Calculated properties

GaInPt [F-43m], point defect Pt_Ga×, 24-atom cell / PBEsol / mean outward shift of the defect site's first shell of neighbours: 0.056 Å / largest shift of a host atom: 0.056 Å
FeNiB [Ima2], neutral B vacancy, 24-atom cell / PBEsol / mean outward shift of the defect site's first shell of neighbours: -0.010 Å / largest shift of a host atom: 0.054 Å
ordered In0.25Ga0.25Al0.5P [Pm], point defect Al_In×, 32-atom cell / PBEsol / mean outward shift of the defect site's first shell of neighbours: -0.137 Å / largest shift of a host atom: 0.140 Å
B2 CoFe, point defect Co_Fe×, 32-atom cell / PBE / mean outward shift of the defect site's first shell of neighbours: 0.016 Å / largest shift of a host atom: 0.027 Å